Calculated properties

We ran r2SCAN+rVV10 on triclinic ordered InI0.5Cl0.5Br2 (space group P1) (remark: doubtful: it includes the strain energy of another functional's geometry) and found that its mixing enthalpy with respect to Cm InClBr2 and Cm InIBr2 is 0.933 meV/atom.